DFT results

* monoclinic HfO2 in P21/c, Mg on Hf's site next to Ta on Hf's site, charge 0, spin 1/2, about C1 symmetry, nucleus: Ta with 7 O at 1.88 to 2.27 Å, part of the defect, 3.72 Å from the atom with the most spin: PBEsol on HSE06 geometries (remark: this charge is never the stable one) N↑ − N↓ in the atom's Voronoi cell -0.002 electrons
* zinc-blende silicon carbide, substitutional Mn impurity at the Si site (MnSi), 3C polytype, charge -1, spin 2, about Cs symmetry, nucleus: Si with 4 C at 1.83 to 1.89 Å, 3.11 Å from the atom with the most spin: DD-PBE0 on HSE06 geometries N↑ − N↓ in the atom's Voronoi cell 0.027 electrons